Within PBE0-D3(BJ)//ωB97X-D3(BJ), the gas-phase dissociation SnMe3(SMe) → SnMe3 + SMe (remark: not checked against measurements) is found to have a ΔE_diss(0 K) of 3.03 eV. Within HSE06 on r2SCAN geometries, an O atom (bonded to 1 In and 3 Zn at 1.94 to 2.17 Å) in amorphous In-Ga-Zn oxide (In:Ga:Zn = 1:3:2) (defect-free, quenched sample 1) (remark: such values missed their lab check; a learned potential made the glass) is found to have a ¹⁷O quadrupolar coupling constant C_Q of 1.51 MHz. Rh [Fm-3m] (in uniaxial strain normal to (100), lateral lattice held) was studied in r2SCAN meta-GGA (remark: run without spin, though a magnetic state lies lower at the highest stress; past the first instability in r2SCAN), where its normal stress σ along the in-plane [010] direction at the highest point of the stress-strain curve (σ > 0 in tension) equals 22.9 GPa, its normal stress σ acting in the plane at 90° to [010], at the highest point of the stress-strain curve (σ > 0 in tension) equals 22.9 GPa, its d_min(Rh–Rh) at peak stress (neighbor pairs of the unstrained lattice) equals 2.69 angstrom and its d_max(Rh–Rh) at peak stress over the neighbour pairs of the undeformed lattice equals 3.03 angstrom. The reaction Ga* + SiF4(g) → [1 Si in Ga's place, with 1 F adsorbed]* + GaF3(g) at a top Ga atom (originally bonded to 3 O) on bare β-Ga2O3(010) (1.37 nm² cell) was studied in RPBE//r2SCAN+rVV10 (remark: not checked against measurements; the surface is metastable, as it has a lower form), where its ΔE_rxn of the conversion equals 0.17 eV. Within r2SCAN+rVV10 on rev-vdW-DF2 geometries, an ordered monolayer of the phosphonic acid C4H11O3P (R-PO(OH)2 → RPO3H* + ½ H2, R = butyl) on bare TiN(100) surface (3.74 molecules per square nanometre, with 1 in the computational cell) (remark: not checked against measurements) is found to have a per-molecule reaction energy ΔEr (from the uncoated surface and gaseous reactant, ΔEr < 0 favorable) of -3.64 eV and a work function of the bare surface of 2.79 eV. Within r2SCAN+rVV10, MoCl5 adsorbed on a full inhibitor layer of (dimethylamino)trimethylsilane (bound by SiMe3(NMe2) → SiC3H9* + C2H6N*; 1.3 per nm²), less one molecule per cell, on bare (001) face of TiSi₂ in the C54 structure (Strukturbericht notation) (supercell area of 1.57 nm²) (remark: not checked against measurements; the inhibitors move aside, over an unknown barrier; the slab has a lower form) is found to have a molecular adsorption energy (negative if bound) of -7.63 eV. Within B3LYP-D4/C-PCM, the initial intermediate in aqueous-phase Si–Sn bond breaking by HF in the Si(OH)₃–SnH₃ cluster model of SiGeSn (3 further explicit waters, etchant at 1 mol/L, associative path; at this point: adduct) is found to have a Si(central)–Sn(leaving) bond length of 2.598 angstrom, a new-bond length d(Si–F) of 1.756 angstrom and an entering group–reaction centre–leaving group bond angle of 87 degrees. ClF₃ over chlorinated rutile TiO₂(110) bearing Cl at 2.6 nm⁻² in terminal and 2.6 nm⁻² in bridging sites (coverage 0.87 per nm², reacted: split into F2Cl (on Cl) and F (on Ti), 1 Cl-F bond opened) was studied in rev-vdW-DF2//r2SCAN+rVV10 (remark: not checked against measurements; depends on the slab's thickness; other products may be lower), where its reactive adsorption energy relative to the gas-phase molecule (negative = exothermic) equals -1.45 eV. Within r2SCAN meta-GGA, the (101̄0) Holt-type IDB in aluminum nitride [P6₃mc, no. 186] (with an in-plane translation away from the ideal structure) (remark: not checked against measurements) is found to have a planar fault energy of 6378 mJ/m². Within r2SCAN with half a core hole, an O atom (neighbours Ga at 1.85 Å (which has 4 O), Zn at 1.97 Å (5 O), In at 2.12 Å (5 O)) in amorphous-phase InGaZnO₄ (sample 3, generated by quenching, no defect introduced, smeared by 1 eV, energy axis anchored to the peak position measured for ZnO) (remark: not checked against measurements; a learned potential made the glass) is found to have a cross section at the 1st of 3 maxima in the O K-edge NEXAFS spectrum of 1.25 Mb, an O K-edge XAS intensity at the top of peak 2 of 3 (as a cross section) of 0.81 Mb and an O K-edge absorption cross section at the 3rd of 3 peaks of 0.57 Mb. Within r2SCAN+rVV10//rev-vdW-DF2, an adlayer of CuCp on Al-terminated θ-CuAl2(001) (1.83 nm² cell) (remark: not checked against measurements; lies above a mixture of thinner and denser layers in rev-vdW-DF2) is found to have a mean energy of formation per adsorbate from Cu(s), CH₄(g) and H₂(g) at 1.1 per nm² of 5.97 eV and a mean energy of formation per adsorbate from Cu(s), CH₄(g) and H₂(g) at 2.2 per nm² of 6.02 eV. Within HSE06 on r2SCAN+rVV10 geometries, planar-constrained hexagonal h-AlN with 4.17% of the cations replaced by Mg and 4.17% by Ti (stress-free, Al₄₄Mg₂Ti₂N₄₈ SQS supercell, one configuration) (remark: not checked against measurements) is found to have an energy above the wurtzite phase of 175.7 meV per formula unit. F adatom on clean GaP(110) (coverage of 0.80 nm⁻²) was studied in r2SCAN+rVV10 (remark: this method missed its lab check), where its adsorption energy E_ads (negative = exothermic) equals -3.67 eV and its ΔE_ads relative to ½ F₂(g) equals -2.81 eV. Within r2SCAN with HSE06 band edges, P on N's site in Ta3N5 [Cmcm] (on the 8f site with 4 Ta neighbours at a mean 2.12 Å) (remark: such peaks were too low in GaN) is found to have a PL peak position for radiative electron capture by the +5 charge state of 0.82 eV. Within RPBE//rev-vdW-DF2, SiH₃ on Co/Si-terminated CoSi₂(110) (remark: the same calculation in rev-vdW-DF2 missed its lab check) is found to have a ΔE_form (ref. SiH₄(g) and H₂(g)) of -0.58 eV. Within r2SCAN+rVV10, a Si dangling bond (backed by three Si, a centre of the Pb family) near the interface of SiO2 on Si(110) (0.9 Å into the Si from interface 1, total charge 0, reaction: Si• + H2 → Si-H + H) (remark: one path at one site in one model; the released atom ends up bonded, not free; the same calculation in HSE06 missed its lab check) is found to have an activation barrier in the forward direction of 0.97 eV, an Ea,rev of 0.86 eV and a reaction energy, ΔE of 0.10 eV. C_O in rutile tin dioxide [P4₂/mnm, no. 136] (C relaxed into a vacancy–C_i-like complex with q = +4, phonon–electron scattering omitted, directional avg.) was studied in HSE06 (partly with r2SCAN force constants) + T-matrix and Boltzmann transport (remark: the same calculation in r2SCAN missed its lab check on dopants that give free carriers; the defect's scattering is probably a little low; rough, as a distortion around the defect is nearly unstable), where its defect concentration giving ΔκL/κL,0 = −10% at 300 K equals 4e+18 cm^-3 and its defect concentration giving ΔκL/κL,0 = −50% at 300 K equals 5.6e+19 cm^-3. Within r2SCAN+rVV10, F2 adsorbed on β-Si3N4(0001) with 6.0 OH and 6.0 NH per nm² (coverage 0.67 per nm², intact) (remark: not checked against measurements; the surface is metastable, as it has a lower form; at best metastable, as a reacted form is lower in r2SCAN+rVV10) is found to have an adsorption energy E_ads (negative = exothermic) of -0.20 eV. Within PW6B95-D3(BJ)//ωB97X-D3(BJ), the gas-phase ligand exchange MoOCl4 + SiH(CH3)3 → MoH(O)Cl3 + SiCl(CH3)3 (remark: not checked against measurements) is found to have a ΔHr(T = 298 K) of -58.1 kJ/mol. polar orthorhombic ZrO₂ with Si substituting for 6.25% of the cations ((001) film under -1% biaxial strain, one quasirandom Zr₃₀Si₂O₆₄ supercell, lowest of the unconstrained polarization-reversal paths found, 32 f.u. reversed) was studied in DFT-LDA (remark: not checked against measurements; the path passes a structure below both polar states), where its polarisation switching barrier equals 0.3 meV per formula unit. Within DD-PBE0, an O vacancy holding two H in amorphous In-Ga-Zn oxide (In:Ga:Zn = 10:1:1) (7 sites able to capture electrons sampled, EF − E_CBM = 0) (remark: a learned potential made the glass; not checked against measurements) is found to have a percentage of sites with q = +2 as the lowest-energy charge state of 100 %. an O vacancy near the interface of amorphous Al2O3 on amorphous In3GaZn2O8 (1.4 Å into the amorphous Al2O3 from interface 2, total charge 0, reaction: the O vacancy + H2 → 2 H on its cations) was studied in HSE06 + transition-state theory with a kT/h prefactor (remark: one path at one site in one model; the reactants have a lower arrangement; not checked against measurements), where its lg(kf/s⁻¹), ZPE-corrected, at 125 °C equals 3.8 and its lg(kf/s⁻¹), ZPE-corrected, at 400 °C equals 7.7. Within PBEsol + dilute-defect thermodynamics, interstitial Si in TiSi [Pnma] (remark: not checked against measurements) is found to have an effective energy of formation of the defect at low temperature, stoichiometric crystal of 4.19 eV. Within RPBE-D3//r2SCAN+rVV10, SiH4 adsorbed on bare monoclinic HfO2(-111) (coverage 0.76 per nm², intact) (remark: not checked against measurements; at best metastable, as a reacted form is lower in r2SCAN+rVV10) is found to have an adsorption energy E_ads (negative = exothermic) of -0.36 eV. A Si atom (bonded to 2 N at 1.75 to 1.82 Å and 2 Si at 2.30 to 2.47 Å; 0.8 Å from the defect's centre; 3.9 Å into the amorphous Si3N4 from the interface at the Ga face (0001) of GaN) at an N vacancy (charge -1; 3.7 Å into the amorphous Si3N4 from the interface at the Ga face (0001) of GaN) in a stack of Si3N4 on the polar faces of GaN was studied in PBEsol ΔSCF on HSE06 geometries (remark: atoms' shifts narrowly missed their lab check; one small model of the interface; includes a wider rearrangement of the stack; atoms move off their sites; the frozen core made Si's shifts 12% too large in test molecules), where its Si 2p chemical shift from the average binding energy in the bulk-like region of the amorphous Si₃N₄ in the absence of the defect equals -2.04 eV, its initial-state contribution to the Si 2p core-level shift relative to the mean line position inside defect-free amorphous Si₃N₄ equals -1.46 eV and its final-state contribution to the Si 2p core-level shift relative to the mean line inside defect-free amorphous Si₃N₄ equals -0.58 eV. A Zn atom (bonded to 4 O; 3.32 Å from the defect) at an O vacancy (charge +2; the missing O was bonded to 1 In, 1 Ga and 1 Zn; nearest metals Zn at 2.2 Å, In at 2.2 Å, Ga at 2.3 Å, Zn at 3.3 Å and In at 3.4 Å) in amorphous 4:2:3 indium-gallium-zinc oxide was studied in HSE06 on r2SCAN geometries (remark: such values missed their lab check; a learned potential made the glass; the sign means little, as η is near 1), where its ⁶⁷Zn NMR quadrupolar coupling parameter C_Q equals -21.4 MHz. Within RPBE on rescaled PBEsol geometries, the step along [010] on the (100) surface of Al [Fm-3m] (unreconstructed, one layer high, from the vicinal (501) surface with terraces 10.0 Å wide) (remark: the same calculation in r2SCAN+rVV10 missed its lab check; not converged with the slab's thickness or the k-mesh) is found to have a formation energy per step-edge period of 179 meV and a step line energy of 44.1 meV/Å. CsCl-type IrAl(110) with one adsorbed C atom per cell (101 Å² surface cell) was studied in r2SCAN meta-GGA, where its d_Ir-C (mean, added atom–substrate bonds) equals 1.88 angstrom. Within HSE06 hybrid DFT, free-standing 1T-SnS₂ ML with CH in place of one S atom (remark: not checked against measurements) is found to have a formation energy when neutral (from graphite, H2 gas and α-S) of 3.56 eV. the gas-phase reaction HfCp2(OiPr)2 → HfCp2H(OiPr) + Me2CO was studied in transition-state theory on ωB97M(2)//PBE0-D3(BJ) (remark: not checked against measurements), where its log10 of the high-pressure-limit unimolecular rate constant k∞ in s⁻¹ at 200 °C equals -10.5, its log10 of the high-pressure-limit unimolecular rate constant k∞ in s⁻¹ at 300 °C equals -6.4 and its log10 of the high-pressure-limit unimolecular rate constant k∞ in s⁻¹ at 400 °C equals -3.4. Zr substituting for Ge at the I3-type (T2) stacking fault on the (0001) plane of germanium [P6₃/mmc, no. 194] (q = 0) was studied in r2SCAN (VASP) (remark: not checked against measurements; a lower structure may be missing), where its segregation energy at the site closest to the fault plane (negative = bound) equals 0.338 eV, its E_seg at the most stable site near the fault, negative for binding equals -0.005 eV and its change in fault energy per 1% of sites, estimated for a dilute random solid solution equals 14.5 mJ/m². H₃PO₄ attack on a Si(OH)₃-OSiF₃ cluster representing SiO₂ with Si–O bond rupture in aqueous medium (3 additional explicit water molecules, 1 M etchant, associative mechanism) was studied in LC-ωPBE-D3(BJ)/SMD//B3LYP-D4 (remark: this method missed its lab check), where its ΔG of the reactant complex vs. separated reactants (25 °C) equals 15.8 kJ/mol, its G(TS1) − G(separated reactants) for Si–O formation at 25 °C equals 59.8 kJ/mol, its relative Gibbs energy of the intermediate adduct (25 °C, separated reactants taken as zero) equals 33.8 kJ/mol, its ΔG(TS2, Si–O cleavage + H transfer) vs. separated reactants at 25 °C equals 69.1 kJ/mol and its G_rel of the product complex (25 °C, reference: infinitely separated reactants) equals 23.0 kJ/mol.